Calculated properties

We ran PET-OMat-S (machine-learned potential) on LiO₆Si₂Y (space group P4/mmm) (at 4 GPa) and found that its Voigt–Reuss–Hill shear modulus is 143.0 GPa, its Young's modulus (Voigt–Reuss–Hill average) is 358.6 GPa, its C11 is 396.3 GPa, its C12 is 155.2 GPa, its C13 is 183.7 GPa and its C33 is 346.2 GPa.